Crystal & System & Method & Remark & Energy of the transition state relative to the gas-phase reactant [eV] \\
\hline
reaction Rh(MeCp)(chd)* → Rh(cyclo[CH2CHCHCHCHCH])(MeCp)* + H* on Rh(211) precovered with 11.2 H per nm² & 1.78 nm² cell, chd: 1,3-cyclohexadiene & r²SCAN+rVV10//rev-vdW-DF2 & the same calculation in rev-vdW-DF2 missed its lab check on clean surfaces' barriers; the barrier may be too low, as DFT didn't follow the whole path; DFT didn't follow the whole path; the slab's lower magnetic state isn't used & -2.83 \\